a-SiO2 with a surface OH coverage of 4.1 per nm², reaction O-H* + Hf(MeCp)2Me(OMe) → O-Hf(MeCp)2Me* + MeOH (Hf(MeCp)2Me(OMe) = methoxo(methyl)bis(methylcyclopentadienyl)hafnium) at a full inhibitor layer of acetic acid (bound by AcOH + OH* → C2H3O2* + H2O; 3.4 per nm²), supercell area 1.45 nm², p_gas = 10 Pa | transition-state theory on r2SCAN+rVV10 (remark: not checked against measurements; a spectator ligand has slipped on or left its metal; from a constrained structure, not a true saddle; one patch of a glass that a learned potential made; the slab has a lower form; with estimated vibrations) | log10 of the net rate per site in s⁻¹, ignoring competing reactions (150 °C) -19.8 | log10 of the net rate per site in s⁻¹, ignoring competing reactions (250 °C) -16.9 | log10 of the net rate per site in s⁻¹, ignoring competing reactions (350 °C) -15.0